compound	system	theory	remark	result
gas-phase reaction Bi(NiPr2)3 → Bi(NHiPr)(NiPr2)2 + propene	-	ωB97M-V//PBE0-D3(BJ)	not checked against measurements	reaction enthalpy at 298 K 42.9 kJ/mol; Gibbs energy of reaction at 298 K and 1 bar -18 kJ/mol; Gibbs energy of reaction at 500 K and 1 bar -60 kJ/mol; Gibbs energy of reaction at 700 K and 1 bar -100 kJ/mol
gas-phase reaction CH3CH2SH + Si(OH)3(Si(OH)3) → SiH(OH)3 + Si(OH)3(SCH2CH3)	second reactant: a molecular model of an oxygen vacancy, which is an Si-Si bond; surface modeled: silica	r²SCAN-D4//ωB97X-D3(BJ)	not checked against measurements	reaction enthalpy at 298 K -81.3 kJ/mol
gas-phase reaction CH2CHNH2 → C2H2 + NH3	-	rev-vdW-DF2//PBE0-D3(BJ)	not checked against measurements	reaction enthalpy at 298 K 152.3 kJ/mol
gas-phase reaction Ge(NEtMe)4 + H2O → Ge(NEtMe)3(OH) + HNEtMe	-	ωB97M-V//PBE0-D3(BJ)	not checked against measurements	reaction enthalpy at 298 K -16.2 kJ/mol; Gibbs energy of reaction at 298 K and 1 bar -34 kJ/mol; Gibbs energy of reaction at 500 K and 1 bar -47 kJ/mol; Gibbs energy of reaction at 700 K and 1 bar -60 kJ/mol
gas-phase reaction Hf(CH3O)(MeCp)2(CH3) + Si(OH)(NH2)3 → Hf(OSi(NH2)3)(CH3O)(MeCp)(CH3) + MeCpH	second reactant: a molecular model of a silanol on nitride; surface modeled: silicon nitride; MeCpH: 1-methylcyclopentadiene	r²SCAN-D4//ωB97X-D3(BJ)	not checked against measurements	reaction enthalpy at 298 K -27.1 kJ/mol
gas-phase reaction Al(CH3CH(CH2)CH3)2(MeCp) → Al(MeCp) + CH3CH(CH3)CH2CH2CH(CH3)CH3	-	CCSD(T)//PBE0-D3(BJ)	not checked against measurements	reaction enthalpy at 298 K 28.9 kJ/mol
the gas-phase reaction Al(CH3CH(CH3)O)(CH3)2 + SiF(OSiH3)3 → Al(CH3)2F + Si(OSiH3)3(OCH(CH3)2)	second reactant: a molecular model of a fluoride; surface modeled: silica	r²SCAN-D4//ωB97X-D3(BJ)	not checked against measurements; the pair has a much lower bound form, so the molecule may stay on the site instead	reaction enthalpy at 298 K -20.3 kJ/mol
gas-phase reaction ZnI2 → ZnI + I	-	ωB97M-V//PBE0-D3(BJ)	-	reaction enthalpy at 298 K 298.9 kJ/mol
the gas-phase reaction CH3N(CH3)CCH → CH3NCCH + CH3	-	CCSD(T)//PBE0-D3(BJ)	-	reaction enthalpy at 298 K 280.0 kJ/mol
gas-phase reaction HfCpCl3 + Si(O)(OSiH3)2 → Hf(OSiCl(OSiH3)2)CpCl2	second reactant: a molecular model of a silanone, which is an Si=O; surface modeled: silica	PBE0-D3(BJ)//ωB97X-D3(BJ)	not checked against measurements	reaction enthalpy at 298 K -294.9 kJ/mol
exchange reaction HfF4(g) + AlH(CH3)2(g) → HfHF3(g) + Al(CH3)2F(g)	-	CCSD(T)//ωB97X-D3(BJ)	not checked against measurements	reaction enthalpy at 298 K 17.7 kJ/mol
gas-phase reaction SiCl3CH2CHCH2 → CH2CHCH2Cl + SiCl2	-	r²SCAN+rVV10//PBE0-D3(BJ)	not checked against measurements	reaction enthalpy at 298 K 324.0 kJ/mol
gas-phase abstraction Cu(iPr-amd) + H → Cu(CH3CH(CH3)NC(CH2)NCH(CH3)CH3) + H2	iPr-amd: N,N'-diisopropylacetamidinate	PW6B95-D3(BJ)//ωB97X-D3(BJ)	the same calculation in ωB97M-V missed its lab check on transition metals' reaction enthalpies	reaction enthalpy at 298 K -33.2 kJ/mol
gas-phase reaction PH2(SiH3) → PH + SiH4	-	ωB97M-V//PBE0-D3(BJ)	not checked against measurements	reaction enthalpy at 298 K 242.4 kJ/mol; Gibbs energy of reaction at 298 K and 1 bar 206 kJ/mol; Gibbs energy of reaction at 500 K and 1 bar 182 kJ/mol; Gibbs energy of reaction at 700 K and 1 bar 158 kJ/mol
reaction of BCl3 with HCOOH to form BCl2OCHO and HCl in the gas phase	-	r²SCAN-D4//ωB97X-D3(BJ)	-	reaction enthalpy at 298 K -11.4 kJ/mol
gas-phase reaction Rh(Me-amd)3 + NH3 → Rh(NH2)(Me-amd)2 + HMe-amd	Me-amd: N,N'-dimethylacetamidinato	PBE0-D3(BJ)	not checked against measurements	reaction enthalpy at 298 K 119.4 kJ/mol; reaction entropy at 298 K and 1 bar 33 J/(mol K)
gas-phase reaction RuO3 → RuO2 + O	-	r²SCAN-D4//PBE0-D3(BJ)	not checked against measurements; the program warned about an electronic state	reaction enthalpy at 298 K 480.6 kJ/mol
gas-phase reaction YBr3 + NH3 → YBr2(NH2) + HBr	-	ωB97M-V//PBE0-D3(BJ)	not checked against measurements	reaction enthalpy at 298 K 108.4 kJ/mol; Gibbs energy of reaction at 298 K and 1 bar 105 kJ/mol; Gibbs energy of reaction at 500 K and 1 bar 102 kJ/mol; Gibbs energy of reaction at 700 K and 1 bar 98 kJ/mol
the gas-phase reaction Hf(nPr)(NMe2)3 → HfH(NMe2)3 + propene	-	r²SCAN-D4//PBE0-D3(BJ)	not checked against measurements	reaction enthalpy at 298 K 109.5 kJ/mol
gas-phase reaction SiCl3(OMe) → SiHCl3 + HCHO	-	PBE0-D3(BJ)	not checked against measurements	reaction enthalpy at 298 K 203.0 kJ/mol; reaction entropy at 298 K and 1 bar 149 J/(mol K)
the gas-phase reaction Co(acac)3 + NH3 → Co(NH2)(acac)2 + Hacac	acac: acetylacetonato	PBE0-D3(BJ)	not checked against measurements; a ground state's spin is unsure	reaction enthalpy at 298 K 109.1 kJ/mol; reaction entropy at 298 K and 1 bar 96 J/(mol K)
gas-phase reaction InH2(NEtMe) → InH + HNEtMe	-	ωB97M(2)//PBE0-D3(BJ)	not checked against measurements	reaction enthalpy at 298 K 24.9 kJ/mol
gas-phase reaction SiBr2(CH3)2 → SiBr(CH2)(CH3) + HBr	-	rev-vdW-DF2//PBE0-D3(BJ)	not checked against measurements	reaction enthalpy at 298 K 303.6 kJ/mol
gas-phase reaction SnH3(OMe) → SnH2 + MeOH	-	PBE0-D3(BJ)	not checked against measurements	reaction enthalpy at 298 K 91.6 kJ/mol; reaction entropy at 298 K and 1 bar 146 J/(mol K)